Q: What does RPBE give for a Pb monomer on Rh(111) (remark: the same calculation in r2SCAN+rVV10 missed its lab check on metal adatoms)?
A: The adsorption energy from the free atom (negative if bound) is -3.745 eV.

Task: estimate the rev-vdW-DF2 result for a single zinc adatom on the silicon (100)-(2×1) surface with one hydrogen atom bonded to every dimer atom (remark: the same calculation in r2SCAN+rVV10 missed its lab check on metal adatoms).
Answer: adsorption energy from the free atom (negative if bound) -0.157 eV

Task: estimate the RPBE result for a single Mn atom adsorbed on the Ru(0001) surface at a biaxial tensile strain of 1.5% (remark: the same calculation in r2SCAN+rVV10 missed its lab check on metal adatoms).
Answer: adsorption energy from the free atom (negative if bound) -3.097 eV

Task: estimate the r²SCAN+rVV10 result for a single V adatom on Al(100) (remark: this method missed its lab check on metal adatoms).
Answer: adsorption energy from the free atom (negative if bound) -3.402 eV

Q: What does PBEsol give for Sn_1 on clean GaN(10-10) (remark: the same calculation in r2SCAN+rVV10 missed its lab check on metal adatoms)?
A: The adsorption energy from the free atom (negative if bound) is -2.865 eV.

Q: What does PBEsol give for a single Zn atom adsorbed on monolayer WSe2 (remark: the same calculation in r2SCAN+rVV10 missed its lab check on metal adatoms)?
A: The adsorption energy from the free atom (negative if bound) is -0.145 eV.

Q: What does PBEsol give for a single S adatom on Ag(111) (remark: not checked against measurements)?
A: The adsorption energy from the free atom (negative if bound) is -4.021 eV.

Task: estimate the HSE06+D3(BJ)//r²SCAN+rVV10 result for Rh adatom (single, isolated) on monolayer h-BN (remark: the same calculation in r2SCAN+rVV10 missed its lab check on metal adatoms).
Answer: adsorption energy from the free atom (negative if bound) -0.890 eV

Q: What does RPBE give for a single Pt atom adsorbed on the Ti(0001) surface at a biaxial tensile strain of 1.5% (remark: the same calculation in r2SCAN+rVV10 missed its lab check on metal adatoms)?
A: The adsorption energy from the free atom (negative if bound) is -6.559 eV.

Task: estimate the r²SCAN+rVV10 result for a single Rh adatom on Ni(100) (remark: this method missed its lab check on metal adatoms).
Answer: adsorption energy from the free atom (negative if bound) -5.002 eV

Q: What does r²SCAN+rVV10 give for a lone Ti adatom on bare wurtzite ZnO(10-10) (remark: this method missed its lab check on metal adatoms; the adatom is metastable, as it's lower once it enters or rearranges the surface; may depend on the cell and k-mesh)?
A: The adsorption energy from the free atom (negative if bound) is -4.259 eV.

Q: What does HSE06+D3(BJ)//r²SCAN+rVV10 give for F_1 on clean InAs(110) (remark: not checked against measurements)?
A: The adsorption energy from the free atom (negative if bound) is -3.201 eV.

Q: What does r²SCAN+rVV10 give for a Ni monomer on Ta(100) (remark: this method missed its lab check on metal adatoms)?
A: The adsorption energy from the free atom (negative if bound) is -5.166 eV.

Task: estimate the r²SCAN+rVV10 result for a single Nb adatom on bare RuAl(110) (remark: this method missed its lab check on metal adatoms; the program warned about an electronic state; the slab's magnetism may be an artefact).
Answer: adsorption energy from the free atom (negative if bound) -6.326 eV

Q: What does PBEsol give for a single W adatom on Sb-substituted Mo(110) (Sb in 1/4 of the top layer) (remark: the same calculation in r2SCAN+rVV10 missed its lab check on metal adatoms; the adatom is metastable, as it's lower once it enters or rearranges the surface; the adatom is partly embedded, or the surface buckles under it; the added element's arrangement is assumed)?
A: The adsorption energy from the free atom (negative if bound) is -6.106 eV.

Task: estimate the PBEsol result for an In monomer on Au(100) (remark: the same calculation in r2SCAN+rVV10 missed its lab check on metal adatoms).
Answer: adsorption energy from the free atom (negative if bound) -3.531 eV

Task: estimate the r²SCAN+rVV10 result for an isolated Ag adatom on Ir(111) under 3% biaxial compressive strain (remark: this method missed its lab check on metal adatoms).
Answer: adsorption energy from the free atom (negative if bound) -2.886 eV

Task: estimate the rev-vdW-DF2 result for a single O adatom on monolayer 1T-HfS2 (remark: not checked against measurements; the adatom is metastable, as it's lower once it enters or rearranges the surface).
Answer: adsorption energy from the free atom (negative if bound) -4.093 eV

Q: What does RPBE give for a single Co adatom on Pd-substituted Cu(111) (Pd in 1/4 of the top layer) (remark: the same calculation in r2SCAN+rVV10 missed its lab check on metal adatoms; the added element's arrangement is assumed)?
A: The adsorption energy from the free atom (negative if bound) is -2.335 eV.

Q: What does RPBE give for a single Ni adatom on Pt(111) under 1.5% of biaxial compression (remark: the same calculation in r2SCAN+rVV10 missed its lab check on metal adatoms)?
A: The adsorption energy from the free atom (negative if bound) is -3.342 eV.

Task: estimate the RPBE result for a single Ni atom adsorbed on the Co(0001) surface at a biaxial tensile strain of 1.5% (remark: the same calculation in r2SCAN+rVV10 missed its lab check on metal adatoms).
Answer: adsorption energy from the free atom (negative if bound) -3.297 eV

Q: What does r²SCAN+rVV10 give for an isolated W adatom on W(110) with 0.25 ML of Ag substituted into the surface layer (remark: this method missed its lab check on metal adatoms; the added element's arrangement is assumed)?
A: The adsorption energy from the free atom (negative if bound) is -6.932 eV.

Task: estimate the r²SCAN+rVV10 result for Mg_1 on clean ZrN(100) (remark: this method missed its lab check on metal adatoms; the program warned about an electronic state).
Answer: adsorption energy from the free atom (negative if bound) -1.263 eV

Task: estimate the rev-vdW-DF2 result for a single Ni adatom on diamond(111) passivated by one H per top-layer C atom (remark: the same calculation in r2SCAN+rVV10 missed its lab check on metal adatoms; it has partly or wholly broken a bond of the surface; the program warned about an electronic state).
Answer: adsorption energy from the free atom (negative if bound) -1.171 eV